First-principles data

1. orthorhombic Y<sub>3</sub>Ga<sub>5</sub> (Pnma), (010) facet, YGa<sub>3</sub> termination above Ga and, on the other side, Ga termination above Y: DFT (r2SCAN) average surface energy 1.29 J/m^2, average tensile surface stress (τ<sub>11</sub> + τ<sub>22</sub>)/2 1.9 N/m
2. hexagonal LaAuSn (P6<sub>3</sub>mc), (10-10) facet, AuSn termination above 2 La: DFT (r2SCAN) shift of the outer Au atoms toward the vacuum, relative to the slab midplane -0.27 Å, shift of the outer Sn atoms toward the vacuum, relative to the slab midplane 0.05 Å
3. cubic ZnSc<sub>2</sub>O<sub>4</sub> (Fd-3m), cobalt substitutional on zinc (CoZn): r²SCAN with HSE06 band edges (remark: further charges may be stable) PL FWHM (300 K, electron capture, initial charge +1) 0.67 eV
4. W<sub>0.75</sub>Cr<sub>0.25</sub> (Im-3m), random mixed crystal: DFT (r2SCAN) enthalpy of formation 0.1 eV/atom
5. tetragonal Rb<sub>3</sub>PdH<sub>5</sub> (P4/mbm), sodium substitutional on rubidium (NaRb), Wyckoff site 4h, x = 0.18, y = 0.68, z = 0.5: r²SCAN with HSE06 band edges transition level (2+/0) above E<sub>v</sub> 1.27 eV, transition level (2+/0) below E<sub>c</sub> 2.53 eV
6. orthorhombic bismuth tungstate (Pca2<sub>1</sub>), chromium substitutional on tungsten (CrW): r²SCAN with HSE06 band edges photoluminescence linewidth at room temperature for recombination of a valence-band hole with the defect in charge state -1 0.64 eV
7. BaAgZn (P-6m2), (10-10) surface, ending in Ba over Ag and, on the other side, ending in Zn over Ag: DFT (r2SCAN) average surface energy 0.71 J/m^2, average tensile surface stress (τ<sub>11</sub> + τ<sub>22</sub>)/2 0.2 N/m
8. R-niobium pentoxide, oxygen monovacancy (VO), atomic position 4i: 0.15, 0, 0.51: hybrid DFT (HSE06) (remark: further charges may be stable) double donor level (2+/+) above E<sub>v</sub> 3.42 eV, double donor level (2+/+) below E<sub>c</sub> 0.39 eV
9. CuAu-ordered GaAlN2 (P-4m2), Ga vacancy, in the growth that favours it most: r²SCAN with HSE06 band edges formation energy at the VBM for charge state +3 5.28 eV, formation energy at the VBM for charge state -2 11.51 eV, formation energy at the VBM for charge state -3 14.69 eV
10. monoclinic hafnium oxide (P2<sub>1</sub>/c), nitrogen substitutional on oxygen neighboring a strontium substitutional on hafnium (NO–SrHf): hybrid DFT (HSE06) (remark: the host may rearrange around N_O–Sr_Hf(+4); N_O–Sr_Hf(+4) may not be converged; shallow levels aren't counted) highest stable charge state 4 e
11. tetragonal ordered SrSe<sub>0.5</sub>S<sub>0.5</sub> (P4/mmm), (001) facet, SrS termination above SrSe, from the bulk band edges: hybrid DFT (HSE06) electron affinity 1.6 eV
12. kermesite (antimony oxysulfide), (1-10) facet, S termination above a half-occupied layer of Sb, SbO and S: r²SCAN+rVV10 computed surface band gap 1.50 eV
13. cubic Laves phase LaAl2 (Fd-3m), dilute Mo solute: DFT (r2SCAN) (remark: it replaces Al) ΔH<sub>sol</sub> at saturation 0.85 eV, misfit volume ΔV -4.4 Å³ per solute atom
14. rhombohedral ordered LiTa<sub>0.125</sub>Nb<sub>0.875</sub>O<sub>3</sub> (R3), small electron polaron: DFT (r2SCAN) self-trapping energy E<sub>ST</sub> 0.40 eV, depth of the level below the bottom of the conduction band 1.06 eV, lattice distortion energy 0.66 eV
15. tetragonal ammonium tetrafluoroaluminate (NH<sub>4</sub>AlF<sub>4</sub>) (P4<sub>2</sub>/mbc), (102) facet, a half-occupied layer of F termination above HF<sub>2</sub>, a half-occupied layer of F and 3 H, from the bulk band edges: hybrid DFT (HSE06) electron affinity 1.0 eV
16. tetragonal ordered Mg<sub>0.5</sub>Zn<sub>0.5</sub>SnAs<sub>2</sub> (I-4), (101) facet, a half-occupied layer of As termination above Zn, As and Sn, from the bulk band edges: hybrid DFT (HSE06) VBM depth below vacuum 5.0 eV
17. orthorhombic CaGaO(BO<sub>3</sub>) (Ccc2), (110) facet, Ca termination above O and B, from the bulk band edges: hybrid DFT (HSE06) electron affinity 0.9 eV
18. 1T-zirconium disulfide, sulfur monovacancy (VS), at the chemical potential limit most favorable to the defect: r²SCAN+rVV10 with HSE06 band edges (remark: further charges may be stable) formation energy for E<sub>F</sub> in the middle of the band gap 1.00 eV
19. orthorhombic potassium tetrafluorocuprate(II) (K<sub>2</sub>CuF<sub>4</sub>) (Cmce), (100) facet, F termination above K, from the bulk band edges: hybrid DFT (HSE06) electron affinity 1.4 eV
20. orthorhombic KCuZrS<sub>3</sub> (Cmcm), interstitial hydrogen atom (H<sub>i</sub>): r²SCAN with HSE06 band edges unpaired electron count at charge +1 0.00, unpaired electron count at charge 0 1, unpaired electron count at charge -1 0.00
21. monoclinic ordered CuAlTe<sub>0.5</sub>S<sub>1.5</sub> (C2), (11-1) facet, Cu termination above 2 S, from the bulk band edges: hybrid DFT (HSE06) electron affinity 3.9 eV
22. tetragonal Sr<sub>3</sub>Cu<sub>2</sub>Fe<sub>2</sub>O<sub>5</sub>Se<sub>2</sub> (I4/mmm), (001) facet, a half-occupied layer of Cu termination above Se, from the bulk band edges: hybrid DFT (HSE06) VBM depth below vacuum 5.4 eV
23. cubic NiCu<sub>3</sub> (Pm-3m), Pd at infinite dilution: DFT (r2SCAN) (remark: it replaces Ni) ΔH<sub>sol</sub> at saturation 0.03 eV, misfit volume ΔV 5.3 Å³ per solute atom
24. orthorhombic Cu<sub>2</sub>MoO<sub>4</sub> (Fddd), interstitial hydrogen atom (H<sub>i</sub>): r²SCAN with HSE06 band edges ZPL (e⁻ capture at q = 0) 1.40 eV, structural relaxation energy after a defect of charge 0 captures an electron 0.45 eV, average phonon energy for electron capture in charge state 0 42 meV, classical barrier for electron capture by multiphonon emission at a center of charge 0 0.51 eV, luminescence band maximum for radiative capture of an electron by the defect with charge 0 0.95 eV, PL FWHM (300 K, electron capture, initial charge 0) 0.39 eV
25. tetragonal MgBeSi<sub>2</sub>P<sub>4</sub> (I-4), aluminum substitutional on magnesium (AlMg): hybrid DFT (HSE06) donor level (+/0) above E<sub>v</sub> 1.93 eV, donor level (+/0) below E<sub>c</sub> 0.05 eV
26. triclinic Cs<sub>4</sub>B<sub>9</sub>S<sub>9</sub> (P-1), (001) facet, Cs termination above S: DFT (r2SCAN) mean tensile surface stress (τ<sub>11</sub> + τ<sub>22</sub>)/2 -0.1 N/m
27. tetragonal ZrCo<sub>2</sub>Si<sub>2</sub> (I4/mmm), (101) facet, Co termination above Si: DFT (r2SCAN) WF 4.8 eV
28. orthorhombic Ta<sub>2</sub>Pt<sub>3</sub>Se<sub>8</sub> (Pbam), tantalum monovacancy (VTa): r²SCAN with HSE06 band edges unpaired electron count at charge +1 0.00, unpaired electron count at charge 0 1, unpaired electron count at charge -1 0.00
29. β-RbSmMo<sub>2</sub>O<sub>8</sub>, rubidium antisite on the samarium site (RbSm), at the chemical potential limit most favorable to the defect: r²SCAN with HSE06 band edges (remark: further charges may be stable) formation energy for E<sub>F</sub> in the middle of the band gap 2.66 eV
30. triclinic La<sub>4</sub>Zr<sub>3</sub>O<sub>12</sub> (P1), chlorine substitutional on oxygen (ClO), at (0.66, 0.49, 0.18) on Wyckoff site 1a, growth optimized to form this defect: r²SCAN with HSE06 band edges formation energy at the VBM for charge state +1 -2.30 eV, formation energy at the VBM for charge state 0 1.97 eV, formation energy at the VBM for charge state -1 6.70 eV
31. InGeS3 (P-31m), (0001) surface, ending in 3 S over Ge: r²SCAN+rVV10 shift of the outer S atoms toward the vacuum, relative to the slab midplane 0.00 Å
32. tetragonal Ba<sub>2</sub>MnTaO<sub>6</sub> (I4/mmm), (001) facet, O termination above 2 Ba, from the bulk band edges: r²SCAN+U VBM depth below vacuum 3.2 eV